Computed values

| crystal | symmetry | case | method | surface energy [J/m²] |
|---|---|---|---|---|
| (10-10) hexagonal Cu$_{2}$SnSr surface | P6$_{3}$/mmc | film thickness 7.6 Å | PET-OMAD-S (machine-learned potential) | 1.01 |